Calculated properties

Q: What does r2SCAN+rVV10 give for Cs2LaIO6 [No. 186]?
A: The ρ_calc is 5.64 g/cm³, the E_compound − E_competing phases is 35 meV per atom and the cohesive energy per atom is 4.27 eV atom⁻¹.

Q: What does r2SCAN+D4 give for HgBr4 [No. 87]?
A: The ρ_calc is 5.60 g/cm³, the E_compound − E_competing phases is 266 meV per atom and the density of states at the Fermi energy is 0.43 per eV per atom.

Q: What does r2SCAN+D4 give for MoTe3 [No. 44]?
A: The ρ_calc is 5.14 g/cm³, the E_compound − E_competing phases is 354 meV per atom and the density of states at the Fermi energy is 0.53 per eV per atom.

Task: estimate the r2SCAN+rVV10 result for Tl2PtS2 [No. 55].
Answer: ρ_calc 9.38 g/cm³, E_compound − E_competing phases 21 meV per atom and cohesive energy per atom 3.85 eV atom⁻¹